GW (G₀W₀@r2SCAN) gives GeS2 (I-42d) a calculated widest band gap in the vicinity of the Fermi level of 4.315 eV and a calculated electronic gap between occupied and empty levels of 4.315 eV. As measured, GeS2 (phase not stated) has a band gap of 3.4 eV.
r2SCAN+rVV10 predicts that MnFeSn4 (I422) has an average DOS within approximately ±0.4 eV of the Fermi level of 0.509 states/eV per atom, a spin polarization around the Fermi energy of -19.30 % and a highest spin moment of any atom of 3.354 μ_B.
r²SCAN predicts that NiBiO4 (I41md) has an average DOS within approximately ±0.4 eV of the Fermi level of 0.072 states/eV per atom, a spin polarization around the Fermi energy of 75.21 % and a highest spin moment of any atom of 0.982 μ_B.
PET-MAD-S 1.6 (machine-learned potential) predicts that Va(Mo)^0 (site 1 of 4) in TaMo15 (Pm-3m) (supercell size: 32 atoms, chemical potential limit: Ta-rich) has a formation energy E_f of 3.1 eV.
HSE predicts that the (001) AgBS2 surface (C2/c) (film 9.2 angstroms in thickness) has a calculated smallest direct gap of 3.301 eV.
r2SCAN+rVV10+SOC predicts that the (11-20) surface of LaYZn2In2 (P-3m1) (9.3 Å film) (remark: doubtful: it includes the strain energy of another functional's geometry) has a surface energy per unit area of 1.3 J m⁻².
GGA-PBEsol predicts that Zr4MgTi11Ru8 (I4mm) has an average DOS within approximately ±0.4 eV of the Fermi level of 0.731 states/eV per atom.
HSE gives the (110) surface of NbRuNiAl (F-43m) (4.3 Å film) (remark: doubtful: it includes the strain energy of another functional's geometry) a surface energy per unit area of 2.1 J m⁻².
r2SCAN+rVV10 gives Rb2PdH4 (I4/mmm) (remark: doubtful: it includes the strain energy of another functional's geometry) a heat of formation of -0.3 eV/atom.
PET-OMat-S (machine-learned potential) gives a neutral Ga-on-Mn antisite in MnRh4CuGa2 (P4/mmm) (32-atom cell, from the pure elements) (remark: not the ground state) a formation energy E_f of -0.8 eV.
LDA gives CoS26 (P1) a highest spin moment of any atom of 0.832 μ_B.
LDA predicts that the (010) surface of Al3PAs2 (Imm2) (11.9 Å film) (remark: doubtful: it includes the strain energy of another functional's geometry) has a surface energy per unit area of 0.9 J m⁻².
r²SCAN predicts that the (001) surface of Sr2AgGe2 (C2/m) (9.8 Å film) has a WF of 3.0 eV.
r2SCAN+SOC predicts that C(i)^0 in Y4PdS2 (Cmcm) (periodic cell with 28 atoms) has an average DOS within approximately ±0.4 eV of the Fermi level of 0.568 states/eV per atom.
GAM gives Au(Sc)^0 (site 3 of 3) in Sc5Co2Au (Fmmm) (relative to the pure elements, supercell of 32 atoms) (remark: doubtful: it includes the strain energy of another functional's geometry) a formation energy E_f of 0.1 eV.
GGA-PBEsol predicts that the (110) RhAu8 surface (I4/mmm) (film 12.1 angstroms in thickness) has a surface energy per unit area of 1.2 J m⁻².